Simulation summary

compound & case & functional & remark & log₁₀ of the rate of crossing the barrier from the gas, per free site, in s⁻¹, at p = 1 Torr and T = 400 °C & log₁₀ of the rate of crossing the barrier from the gas, per free site, in s⁻¹, at p = 1 Torr and T = 600 °C & log₁₀ of the rate of crossing the barrier from the gas, per free site, in s⁻¹, at p = 1 Torr and T = 800 °C & log₁₀ of the rate of crossing the barrier from the gas, per free site, in s⁻¹, at p = 1 Torr and T = 1000 °C & log10 of the rate constant in s⁻¹ from the adsorbed state at 400 °C & log10 of the rate constant in s⁻¹ from the adsorbed state at 600 °C \\
\hline
otherwise H-covered Si(001)-2×1 & reaction Si2H6(g) → SiH3* + SiH3* (dissociative adsorption) at neighbouring atoms of two dimers in one row (bare Si and bare Si), 2.36 nm² cell & transition-state theory on rev-vdW-DF2//r2SCAN+rVV10 & r2SCAN+rVV10 missed its lab check on barriers & 3.5 & 3.2 & 3.1 & 3.0 & 10.6 & 10.9 \\